1. Li5Mg2Nb5Ag6Sn2 (space group No. 123): DFT-r2SCAN cell volume per atom 17.6 Å^3/atom
2. SnGe3S4 (space group R3): r²SCANh electronic part of the relative permittivity (ε_el) 8.21, min. optical phonon freq. (Γ point) 64 cm⁻¹, ω_max(Γ) with LO–TO splitting 330 cm⁻¹
3. CaPo (calcium polonide) (space group No. 225): DFT-HSE06 cell volume per atom 35.0 Å^3/atom
4. (100)-oriented MgAl2SiP4 surface (space group No. 31): r²SCAN+rVV10 surface energy per unit area 1.00 J m-2
5. trirutile Ta2VO6: DFT-HSE06 magnetic moment per atom 0.00 μ_B/atom
6. GaIrSe3 (space group No. 164): r²SCAN+rVV10 modulus of rigidity (G) 27 GPa, tensile modulus 68 GPa
7. Ca2ScPt7P3 (space group I-4m2): DFT-r2SCAN formation energy per atom -1.15 eV/atom
8. Mn16Ge3SbTe8 (space group No. 12): DFT-r2SCAN bulk modulus 19 GPa